Simulation summary

Neutral V(Se) (site 1 of 2) in ordered In0.25Ga0.75Se0.5S0.5 (space group P3m1, trigonal) (32-atom supercell) was studied in HSE06@PBE, where its calculated widest gap in the density of states around EF equals 0.666 eV and its calculated E_gap (HOMO-LUMO) equals 0.666 eV. Neutral Si(i) in ordered Sn0.25Ge0.375Si0.375 (space group Pm, monoclinic) (32-atom supercell, elemental reference states) was studied in SevenNet-0 (machine-learned potential) (remark: doubtful), where its formation enthalpy equals 1.9 eV. Within r²SCAN, a (110)-oriented ordered Zr0.5Ti0.5GeSi surface (space group F222, orthorhombic) (4.4 Å thick layer) is found to have an E_surf of 1.2 J/m2. Within GGA-PBEsol, Nb2Rh5Cu2Al5 (space group P4mm, tetragonal) is found to have a mass density of 8.366 g/cm3, a mean NN distance of 2.575 angstrom, a lattice constant a of 2.916 angstrom, a length of lattice vector c of 22.47 angstrom and an average distance from Nb to its 14 nearest neighbors of 2.894 angstrom. a (11-20)-oriented CoAuTl2Al2 surface (space group R-3m, rhombohedral) (6.3 Å thick layer) was studied in GGA-PBEsol (remark: doubtful: it includes the strain energy of another functional's geometry), where its E_surf equals 1.1 J/m2. a (10-10)-oriented cinnabar-type cadmium telluride surface (17.0 Å thick layer) was studied in r²SCAN, where its valence band maximum below the vacuum level equals 5.0 eV. In experiments on CdTe (F-43m), the ionisation energy is 5.9 eV (sum of gap and electron affinity). a (10-10)-oriented MoNbAs2 surface (space group P-3m1, trigonal) (14.4 Å thick layer) was studied in RPBE, where its E_vac − EF equals 4.5 eV. TiMoN2 (space group P-3m1, trigonal) was studied in GGA-PBEsol (remark: doubtful), where its D(E) averaged from about 0.2 eV below to about 0.2 eV above EF equals 0.266 states/eV per atom and its average Fermi velocity equals 3.507 10⁵ m/s. a (11-20)-oriented Ga3PAsSb surface (space group P3m1, trigonal) (4.1 Å thick layer) was studied in GGA-PBEsol, where its E_surf equals 0.5 J/m2. Within RPBE, a (110)-oriented 3C-gallium phosphide surface (15.4 Å thick layer) (remark: doubtful: it includes the strain energy of another functional's geometry) is found to have an E_surf of 0.7 J/m2. Experimentally, the (110) surface of GaP (F-43m) has a surface energy of 1.9 J/m² (zinc-blende, (110) face). Within MACE-MPA-0 (machine-learned potential), Ti2GaSeS2 (space group C2) is found to have an E_f of -0.8 eV/atom. a (11-20)-oriented Be2YNbSi2 surface (space group P-3m1, trigonal) (7.5 Å thick layer) was studied in GGA-PBE, where its E_vac − EF equals 4.2 eV.